Computed values

Formula & Space group & Theory & Remark & Highest zone-center phonon frequency [cm-1] \\
\hline
Sc2FePd intermetallic & P4/mmm & hybrid DFT (HSE06) & without LO-TO splitting & 336 \\